DFT results

| compound | space group | case | functional | remark | result |
|---|---|---|---|---|---|
| PbMg$_{7}$Zn$_{16}$S$_{24}$ | Pm | - | a fit to the RPA's screening (on r2SCAN's bands) | - | inverse range of the screening 1.24 Å⁻¹ |
| TaNi$_{5}$ | Cmmm | (0 1 0) surface, no spin | r2SCAN | - | work function 4.39 eV |
| Sr$_{3}$La$_{4}$O$_{9}$ | R3 | (0001) surface | r2SCAN | may be polar | surface energy 0.83 J/m2 |
| ternary skutterudite Rh2Ge3S3 | R-3 | - | r2SCAN | - | energy of formation -0.61 eV/atom |